With r2SCAN-D4//ωB97X-D3(BJ), we obtain for the gas-phase dissociative electron attachment e⁻ + HiPr-amd → CH3CHNHC(CH3)NCH(CH3)2⁻ + CH3 (parent molecule: N,N'-diisopropylacetamidine) (remark: not checked against measurements) a thermochemical threshold energy at 0 K of 3.02 eV. Calculations on the gas-phase dissociative ionization e⁻ + MoF2Cl2 → MoF2Cl⁺ + Cl + 2 e⁻ with B2GP-PLYP-D3(BJ)//ωB97X-D3(BJ) (remark: not checked against measurements) yield a thermochemical threshold energy at 0 K of 12.54 eV. With B2GP-PLYP-D3(BJ)//ωB97X-D3(BJ), we obtain for the gas-phase ion-pair formation e⁻ + HfCl3(OEt) → HfCl3⁻ + OEt⁺ (rearranged) + e⁻ (remark: not checked against measurements) a thermochemical threshold energy at 0 K of 10.45 eV. Calculations on the gas-phase dissociative electron attachment e⁻ + InFCl2 → InFCl⁻ + Cl with ωB97M-V//ωB97X-D3(BJ) (remark: not checked against measurements) yield a thermochemical threshold energy at 0 K of 0.41 eV. With B2GP-PLYP-D3(BJ)//ωB97X-D3(BJ), we obtain for Cl⁺ fragment ion production via e⁻ + TaOCl → TaO + Cl⁺ + 2e⁻ in the gas phase (remark: not checked against measurements; a ground state's spin is unsure; lacks the spin-orbit correction) a thermochemical threshold energy at 0 K of 17.35 eV. Calculations on the ionizing electron–GaCl2(OCH2CF3) collision in the gas phase that yields the GaCl2 cation, a neutral OCH2CF3 fragment and 2 free electrons with PBE0-D3(BJ)//ωB97X-D3(BJ) (remark: not checked against measurements) yield a thermochemical threshold energy at 0 K of 11.72 eV. Calculations on Cl⁺ fragment ion production via e⁻ + TeOCl2 → TeOCl + Cl⁺ + 2e⁻ in the gas phase with B2GP-PLYP-D3(BJ)//ωB97X-D3(BJ) (remark: not checked against measurements) yield a thermochemical threshold energy at 0 K of 15.50 eV. With r2SCAN-D4//ωB97X-D3(BJ), we obtain for the gas-phase dissociative electron attachment e⁻ + SiEt2 → SiEt + C2H5⁻ (remark: not checked against measurements) a thermochemical threshold energy at 0 K of 3.14 eV. With r2SCAN-D4//ωB97X-D3(BJ), we obtain for the ionizing electron–Mg(NCO)2 collision in the gas phase that yields the Mg(NCO) cation, a neutral NCO fragment and 2 free electrons (remark: not checked against measurements) a thermochemical threshold energy at 0 K of 12.40 eV. Calculations on the reaction ZnCl(NC4H8)(g) + e⁻ → Zn(NC4H8)⁺(g) + Cl(g) + 2e⁻ (ligand: pyrrolidino) with B2GP-PLYP-D3(BJ)//ωB97X-D3(BJ) (remark: not checked against measurements) yield a thermochemical threshold energy at 0 K of 11.54 eV. With PBE0-D3(BJ)//ωB97X-D3(BJ), we obtain for the gas-phase dissociative electron attachment e⁻ + [Al(NMe2)3]2 → Al(NMe2)3⁻ + Al(NMe2)3 (remark: not checked against measurements) a thermochemical threshold energy at 0 K of 2.15 eV. Calculations on ion-pair production in the gas phase (e + SiHFBrI → SiFBrI⁺ + H⁻ + e) with B2GP-PLYP-D3(BJ)//ωB97X-D3(BJ) (remark: not checked against measurements) yield a thermochemical threshold energy at 0 K of 10.88 eV. Calculations on the gas-phase dissociative electron attachment e⁻ + SnCl3(NHtBu) → SnCl2(NHtBu)⁻ + Cl with ωB97M-V//ωB97X-D3(BJ) (remark: not checked against measurements) yield a thermochemical threshold energy at 0 K of 0.25 eV. Calculations on the gas-phase dissociative ionization e⁻ + Al(tBu) → Al + tBu⁺ + 2 e⁻ with r2SCAN-D4//ωB97X-D3(BJ) (remark: not checked against measurements) yield a thermochemical threshold energy at 0 K of 8.92 eV. With B2GP-PLYP-D3(BJ)//ωB97X-D3(BJ), we obtain for the gas-phase dissociative ionization e⁻ + SiMe2F(NHSiMe3) → SiMe2F + NHSiMe3⁺ (rearranged) + 2 e⁻ (remark: not checked against measurements) a thermochemical threshold energy at 0 K of 10.73 eV. With PBE0-D3(BJ)//ωB97X-D3(BJ), we obtain for the gas-phase dissociative electron attachment e⁻ + Ir(MeCp)(CO) → Ir(CO)⁻ + MeCp (remark: not checked against measurements; a ground state's spin is unsure) a thermochemical threshold energy at 0 K of 2.01 eV.